DFT results

r²SCAN predicts that La3GaSi (space group P2_1/m) has an E_form of -0.60 eV per atom. r²SCAN gives ScRe2O6 (space group P21/c) an E_form of -2.28 eV per atom. r²SCAN predicts that LaScGa2 (space group Amm2) has an E_form of -0.62 eV per atom. r²SCAN gives ScHf2Al2 (space group P4/mbm) an E_form of -0.34 eV per atom. r²SCAN gives ScAg3 (space group Pmmn) an E_form of -0.21 eV per atom. r²SCAN gives ScMnCu4Ga2 (space group P4/mmm) an E_form of -0.25 eV per atom. r2SCAN+rVV10 gives InGaBr2 (space group P2_1/m) an E_form of -0.63 eV per atom. r²SCAN gives Sr2PtAu3In4 (space group P-4m2) an E_form of -0.65 eV per atom.